rigid-ion Morse (force field) run on GeSi2O6 (space group C2, #5), (010)-plane biaxial strain: +3.6%, cell clamped out of plane finished: energy relative to the unstrained cell = 9.661 meV/atom, mean in-plane stress, positive in tension = 3.183 GPa